Relaxed structures from a DFT study of Zn on Hf's site near the interface of amorphous HfO2 on amorphous InGaZnO4

They can include metastable forms and reference structures, such as a clean host or a free molecule. Learned potentials proposed many of the starting structures, and made any amorphous part.

A periodic cell (Ga40Hf79In40O320Zn41, charge +1, net moment 1 μB), relaxed in HSE06:
520
Lattice="11 11 0 -11 11 0 0 0 26.3517" pbc="T T T"
O -4.933 8.423 0.045
O -3.108 11.997 0.024
O 6.111 8.425 0.213
In 1.769 9.376 0.229
O 5.384 11.091 0.332
In 1.677 20.207 0.329
O 0.346 1.286 0.351
O 4.407 5.799 0.427
O -6.089 11.157 0.437
O 4.435 16.651 0.368
O -7.528 8.233 0.601
O 3.493 8.356 0.648
Ga 0.896 15.304 0.67
Ga 0.86 4.439 0.762
In -1.448 13.132 0.837
O -0.623 16.511 0.843
In -1.513 2.303 0.948
O -0.627 5.726 0.917
Zn 5.25 13.01 0.996
Zn -5.92 13.052 0.994
O 0.19 8.09 1.119
O 0.246 18.818 1.141
O -3.357 9.779 1.468
Zn 6.927 7.333 1.614
O 7.695 9.963 1.627
O -3.803 5.574 1.747
Zn -3.99 7.683 1.662
O -3.795 16.341 1.674
In -6.217 9.598 1.767
In 4.949 9.621 1.786
O 0.807 10.369 1.845
In 1.946 12.089 1.845
O 1.858 5.577 1.92
In -1.275 9.637 1.889
O 1.912 16.34 1.911
In -1.312 20.348 1.88
Zn -3.761 11.608 1.987
O 0.782 13.841 1.954
O 0.716 21.162 1.958
In -9.437 12.145 2.051
O 6.733 13.507 2.12
In 3.72 17.572 2.112
O 0.888 3.189 2.217
In 3.646 6.671 2.196
O -7.522 13.131 2.171
O 3.703 13.186 2.187
Ga -1.969 16.454 2.208
Ga -1.989 5.652 2.282
Zn 7.354 11.701 2.279
O -4.471 13.399 2.342
O -2.192 7.567 2.375
O -2.268 18.383 2.356
Ga 0.67 6.916 2.476
Ga 0.736 17.684 2.515
O -1.736 11.835 2.585
O -1.768 14.607 2.641
O -1.75 3.834 2.677
O -5.666 7.806 2.765
O 5.366 7.784 2.801
O -7.842 10.452 2.782
O 3.289 10.517 2.753
O 9.254 12.126 2.815
Zn 2.842 3.801 2.923
Zn 3.007 14.821 2.877
Zn -4.878 15.2 2.887
Zn 6.274 15.207 2.877
O 2.022 7.951 3.117
O 2.067 18.772 3.1
O -5.18 10.865 3.335
O 4.447 4.899 3.438
O 4.575 15.919 3.445
O 5.873 10.926 3.451
Ga -9.295 9.557 3.55
Ga 1.721 9.728 3.562
Zn -6.835 11.95 3.634
O -0.511 16.866 3.613
O -0.496 6.103 3.687
Zn 4.222 11.967 3.743
Zn -2.926 13.442 3.798
In 0.123 14.787 3.77
In 0.09 4.07 3.935
O -0.709 9.37 3.946
Zn 8.391 13.582 4.007
O -0.823 20.255 3.96
O -9.851 11.653 4.126
O 1.265 11.655 4.096
O 2.018 15.045 4.537
O -3.311 6.038 4.57
In -1.892 7.696 4.569
In 10.155 11.286 4.62
In -0.788 11.412 4.593
O -3.372 16.982 4.556
In -1.938 18.559 4.551
O 1.993 4.1 4.689
In -5.216 7.173 4.718
In 5.778 7.204 4.766
Ga -4.198 10.411 4.793
O 3.688 6.884 4.947
Ga 6.83 10.383 4.906
O 7.252 8.65 5.032
O -3.762 8.681 4.96
O -4.268 14.281 5.014
O 6.826 14.288 4.984
O 3.695 17.83 4.983
O -0.865 2.792 5.241
O -2.844 11.701 5.184
O -0.746 13.615 5.203
O 8.192 11.627 5.331
O -8.949 9.429 5.4
O 2.16 9.53 5.413
O -7.281 12.664 5.369
O 3.759 12.776 5.415
In 3.644 15.829 5.548
In 3.646 4.893 5.567
Ga -3.728 4.83 5.891
Ga -3.774 15.801 5.902
Zn -5.6 13.146 6.043
Ga -8.002 8.028 6.134
Ga 3.007 8.075 6.119
In -9 11.628 6.089
In 2.038 11.651 6.106
Zn 5.478 13.168 6.06
O -5.359 5.596 6.306
O 5.62 5.625 6.326
O -5.032 11.095 6.304
O 5.955 11.101 6.37
O -1.118 7.55 6.518
O -0.023 10.749 6.495
O -1.099 18.482 6.474
O -0.032 21.733 6.517
O -6.264 8.487 6.733
O 4.743 8.488 6.766
Zn 0.373 8.815 6.798
Zn 0.362 19.78 6.78
Ga -0.39 3.088 6.994
Ga -0.361 14.05 6.951
Ga -3.279 11.981 7.054
Ga 7.739 11.966 7.151
O 1.803 7.465 7.346
O -2.675 4.897 7.411
O 0.059 15.762 7.441
O -2.69 15.883 7.397
O 1.802 18.443 7.379
O 0.051 4.802 7.475
Ga -6.137 10.162 7.457
Ga 4.861 10.155 7.513
O 0.978 1.937 7.604
O 3.286 4.548 7.588
Ga -1.27 6.124 7.62
O 1.001 12.927 7.609
O 3.281 15.526 7.568
Ga -1.259 17.078 7.598
Zn -5.459 6.967 7.714
O -7.886 10.713 7.691
O 3.131 10.746 7.736
O -1.816 13.167 7.747
O -4.541 13.253 7.68
O 6.483 13.264 7.712
O -1.806 2.17 7.816
Zn 5.538 6.975 7.753
O -2.562 10.6 8.043
Zn 1.737 5.647 8.082
O 8.456 10.591 8.133
Zn 1.734 16.622 8.085
In -0.626 11.388 8.421
In 10.397 11.389 8.456
O -3.824 7.301 8.68
O 7.178 7.279 8.713
O 0.577 20.53 8.847
In -3.209 3.474 8.944
O 0.578 9.543 8.853
In -3.213 14.45 8.919
O -5.271 10.431 9.026
O 5.746 10.416 9.075
Zn 2.01 2.275 9.168
In -3.466 9.215 9.25
Ga -8.643 10.002 9.249
Zn 2.026 13.267 9.17
Ga 4.184 4.547 9.269
O 4.503 6.447 9.292
In 7.55 9.184 9.297
Ga 2.356 10.008 9.27
Ga 4.193 15.545 9.257
O 4.506 17.445 9.261
O -0.771 17.664 9.335
O -0.781 6.686 9.364
Zn -5.517 12.408 9.443
Zn 5.499 12.405 9.47
O 3.933 13.695 9.548
O -7.086 13.697 9.556
O -7.384 8.911 9.998
O 3.614 8.909 10.014
O -4.909 15.478 10.009
O 6.1 15.495 10.007
O 2.383 5.415 10.124
Ga -0.129 8.348 10.088
O 2.395 16.41 10.113
Ga -0.116 19.32 10.073
O -8.869 11.474 10.274
O 2.146 11.477 10.295
O -3.833 12.954 10.271
O 7.175 12.968 10.3
O -0.911 11.919 10.38
O 10.089 11.907 10.416
In -4.677 6.612 10.533
Ga 3.15 18.146 10.543
In 6.314 6.592 10.565
Ga 3.144 7.146 10.567
O -1.758 9.049 10.594
O -2.013 14.964 10.601
O -1.735 20.003 10.619
O -2.029 3.975 10.65
Ga -1.398 5.698 10.812
Ga -1.4 16.689 10.785
O 1.353 13.768 10.947
O 1.337 2.763 10.955
O 1.369 7.906 11.08
O -4.543 8.789 11.072
O 6.466 8.768 11.105
Ga -6.108 9.859 11.087
Ga 4.906 9.85 11.098
O 1.381 18.901 11.07
O -5.987 11.684 11.291
O 5.029 11.676 11.314
In -2.671 11.684 11.356
In 8.326 11.688 11.387
Ga 1.686 4.419 11.634
O -2.847 6.458 11.621
Zn -10.363 11.598 11.57
Zn 0.635 11.613 11.551
In -7.642 12.848 11.576
In 3.379 12.855 11.569
Ga 1.698 15.421 11.633
O -2.844 17.427 11.628
Zn -4.232 14.366 11.687
Zn 6.814 14.385 11.706
O -0.02 5.207 11.921
O -6.451 6.744 11.876
O 4.533 6.732 11.897
O -0.02 16.208 11.899
O 3.488 14.923 12.147
O 3.455 3.916 12.172
In -1.129 3.247 12.497
In -2.436 8.465 12.534
In -1.144 14.256 12.461
O 0.258 9.945 12.553
In -2.424 19.446 12.554
O 0.273 20.949 12.58
O -6.792 9.429 12.763
O 4.224 9.413 12.775
Ga 4.45 5.211 12.897
O -3.074 13.186 12.878
O 7.941 13.177 12.915
Ga 4.475 16.221 12.875
Ga 1.025 8.322 12.958
O -2.925 10.526 13
O 8.1 10.514 13.028
Ga 1.04 19.324 12.951
O -0.239 1.553 13.207
O -0.243 12.572 13.175
O -4.828 15.526 13.158
O 6.203 15.547 13.162
O -8.376 12.021 13.331
O 2.621 12.017 13.301
O 1.986 6.687 13.445
O -0.637 7.483 13.357
Zn -5.497 8.251 13.427
O 2 17.692 13.427
O -0.621 18.483 13.356
Zn 5.514 8.252 13.471
O 1.117 3.902 13.615
O 1.159 14.923 13.579
Zn -3.256 16.802 13.714
Zn -3.243 5.836 13.754
O 7.221 7.643 13.845
O -3.786 7.666 13.839
Zn -0.745 10.731 13.935
O -1.636 4.616 14.011
Zn 10.255 10.718 13.968
O -1.613 15.616 13.991
Hf 0.212 5.731 14.137
Zn -7.746 10.318 14.143
Zn 3.258 10.326 14.119
Hf 0.22 16.731 14.121
Hf 1.417 13.123 14.438
Hf 1.402 2.106 14.478
Hf -3.582 11.997 14.605
Hf 7.429 11.969 14.639
O 4.247 5.505 14.725
O 1.837 8.849 14.724
O 4.263 16.507 14.702
O 1.842 19.851 14.723
O 5.661 13.249 15.05
O -5.351 13.273 15.08
Hf 2.997 18.133 15.226
Hf 2.981 7.131 15.251
O -6.281 8.215 15.277
O 4.713 8.191 15.315
O -2.053 10.904 15.371
O 8.956 10.876 15.422
Hf -5.329 15.248 15.413
Hf 5.68 15.229 15.375
O -10.356 11.298 15.546
O 0.654 11.317 15.489
O -3.665 5.222 15.735
O -4.929 10.844 15.682
O 6.083 10.82 15.709
O -2.564 13.375 15.699
O -3.653 16.203 15.67
O 1.643 5.663 15.824
O 8.431 13.346 15.761
O 2.869 13.605 15.812
O 1.654 16.671 15.809
O -0.796 6.006 15.931
O -8.137 13.601 15.851
O 0.1 13.797 15.919
O -0.787 17.017 15.915
O 0.079 2.76 15.964
O 3.332 10.736 16.026
O -7.681 10.728 16.072
Hf -1.794 4.252 16.205
Hf -1.813 15.284 16.188
Hf -1.001 12.166 16.548
Hf -6.484 12.25 16.509
Hf 4.513 12.255 16.491
Hf -1.012 1.125 16.628
Hf -5.111 9.03 16.692
Hf -9.672 9.718 16.705
Hf 1.316 9.736 16.678
Hf 5.844 9.023 16.751
O -3.434 8.06 16.877
O 7.548 8.084 16.943
O 2.42 7.847 17.121
O -0.171 8.255 17.121
O 2.454 18.862 17.086
O -0.164 19.245 17.168
O 5.358 15.23 17.295
Hf 1.756 14.319 17.447
O -5.602 15.296 17.355
Hf 0.629 17.39 17.441
Hf 1.76 3.337 17.482
Hf 0.617 6.406 17.451
O -0.115 15.335 17.647
O -0.11 4.321 17.659
O -5.848 7.389 17.839
O -0.529 10.601 17.784
O 5.118 7.397 17.914
O 10.456 10.571 17.873
O -2.669 4.56 17.974
O 5.849 12.446 18.004
O -5.154 12.475 18.016
O -2.687 15.637 17.961
Hf -4.194 6.067 18.087
Hf -1.938 8.756 18.104
Hf -1.942 19.754 18.149
O 3.467 13.251 18.218
Hf -4.253 17.099 18.192
O 2.256 10.233 18.325
O -1.664 12.995 18.272
O -7.532 13.267 18.258
O -1.655 1.923 18.381
O -5.871 9.912 18.439
O -8.799 10.209 18.401
O 2.119 5.126 18.549
O 5.088 9.911 18.48
O -3.035 10.405 18.531
O 2.117 16.093 18.527
O 7.973 10.389 18.62
O 1.028 12.936 18.613
O 1.042 1.974 18.684
Hf -7.344 8.457 18.911
Hf 3.538 8.481 18.991
O -2.837 7.148 19.137
Hf 5.216 14.195 19.106
Hf -5.799 14.205 19.151
O -2.863 18.202 19.223
Hf -1.142 3.727 19.318
O -0.392 6.102 19.317
Hf -1.185 14.794 19.299
O -0.388 17.114 19.341
O 1.767 18.651 19.538
O -5.135 5.256 19.628
Hf -1.327 11.425 19.598
Hf 2.546 11.821 19.634
O 1.657 7.744 19.653
Hf 6.291 11.245 19.698
Hf -4.667 11.267 19.697
Hf 9.647 11.359 19.738
Hf -8.439 11.85 19.685
O -5.149 16.275 19.732
O -1.019 8.954 19.944
O -0.974 19.96 20.043
O 6.829 13.446 20.133
O -4.165 13.482 20.137
O -6.444 12.258 20.346
O 4.539 12.259 20.322
Hf 1.396 5.75 20.374
Hf 1.408 16.69 20.351
O -2.341 4.72 20.547
O -2.365 15.79 20.547
O -6.668 7.586 20.586
O 4.217 7.558 20.65
O -7.943 9.846 20.565
O 2.941 9.9 20.599
O -10.464 11.108 20.647
O 0.499 11.162 20.585
O 0.435 4.016 20.721
O -1.313 13.201 20.729
O 4.139 14.83 20.716
O 0.438 14.995 20.704
O -1.325 2.164 20.849
O -6.807 14.811 20.823
Hf 0.997 20.037 20.758
Hf -1.722 6.64 20.877
O -2.881 11.171 20.887
Hf -1.727 17.729 20.927
Hf 0.785 9.104 21.001
O 8.044 11.106 21.006
O 5.848 9.877 21.349
O 2.267 12.969 21.331
O -4.972 9.91 21.392
O -8.724 12.982 21.39
Hf 4.72 16.694 21.523
Hf 4.674 5.718 21.626
Hf -3.451 3.449 21.712
O 0.177 7.014 21.722
Hf -3.497 14.541 21.703
O 0.22 18.109 21.688
O -3.08 7.808 21.777
Hf 0.379 13.184 21.83
Hf 0.389 2.245 21.934
O 2.59 17.008 21.924
O -3.084 18.898 21.9
O 2.547 5.907 22.001
O -4.446 5.145 22.217
Hf -6.69 9.193 22.161
Hf 4.087 9.192 22.249
Hf 4.115 13.331 22.245
Hf -3.019 9.753 22.331
Hf -6.882 13.325 22.346
O -4.474 16.201 22.311
O -0.903 9.518 22.541
Hf 7.508 9.8 22.487
O 2.056 8.681 22.605
O 1.93 19.839 22.6
O -2.013 5.67 22.842
O -6.963 11.211 22.784
O 4.098 11.215 22.808
O 6.132 13.396 22.832
O -1.977 16.698 22.82
O 9.728 9.845 22.921
O -4.851 13.396 22.867
O -5.83 7.321 22.979
O 5.105 7.413 23.069
O 4.159 15.282 23.137
O 4.145 4.277 23.246
O -2.33 13.927 23.224
O -2.371 2.906 23.35
O 0.631 11.772 23.402
O 0.609 0.937 23.509
O 0.357 3.447 23.545
Hf -3.731 6.709 23.465
Hf 1.533 6.947 23.456
O 0.399 14.332 23.474
Hf 1.522 17.942 23.455
O 9.134 10.76 23.637
Hf -3.684 17.693 23.569
Zn -9.937 10.128 23.876
O -3.7 8.74 24.032
O -2.455 11.112 23.958
O 7.309 8.68 24.239
O 3.245 13.095 24.186
O -6.908 9.171 24.323
Hf -0.564 10.399 24.345
O 6.474 11.156 24.313
Hf -1.299 15.383 24.331
Hf -1.336 4.454 24.369
O -7.734 13.078 24.382
O 4.053 9.326 24.493
O 0.151 16.909 24.529
O 0.095 6.053 24.602
O -4.863 11.262 24.59
Hf -3.689 12.946 24.55
O 3.008 17.31 24.63
O 3.002 6.414 24.69
Hf 7.182 13.15 24.665
O -5.082 5.81 24.814
Hf -6.907 11.158 24.806
Hf 4.276 11.292 24.806
O 0.654 8.646 24.893
Hf 1.243 13.031 24.935
O -5.059 16.884 24.903
O 0.728 19.382 24.889
Hf 1.203 2.126 25.065
Hf 4.009 15.341 25.103
Hf 4.002 4.416 25.214
O -2.503 6.38 25.24
Hf -6.376 7.403 25.246
O -2.435 17.178 25.217
Hf 4.643 7.47 25.324
O -8.839 10.863 25.491
O 5.441 13.832 25.574
O -2.721 14.495 25.622
O -2.852 3.703 25.679
Hf -3.665 9.974 25.712
O -1.68 9.254 25.839
O -5.446 14.128 25.769
Hf -0.803 18.205 25.842
O -0.319 3.494 25.946
Hf -0.821 7.314 25.869
Hf 7.405 9.979 25.897
O -0.132 11.754 25.886
O -0.224 14.285 25.879
O 2.284 14.668 25.946
O 2.238 3.787 26.004
O 2.51 11.397 26.055
O 8.176 12.021 26.112
O -1.773 19.988 26.127
Zn -4.119 15.743 26.211
Zn -3.985 5.168 26.259
